Computed values

Calculations on HfPt2Se5Te (space group Cm) with mTASK yield a directionally averaged hole effective mass (harmonic mean) of 0.782 m0.
Calculations on Mg2HgZnTe3Se (space group Pm) with DFT-LDA yield a directionally averaged hole effective mass (harmonic mean) of 0.535 m0, a shear modulus (VRH average) of 15.68 GPa, a Young's modulus (Voigt–Reuss–Hill average) of 42.29 GPa, a maximum zone-centre vibrational frequency of the computational cell of 274.6 cm-1, an energy relative to the composition-weighted average of Mg2HgZnTe4 and Mg2HgZnSe4 in their Pmm2 forms of 8.010 meV/atom and a Poisson's ratio from the Hill-averaged bulk and shear moduli of 0.348.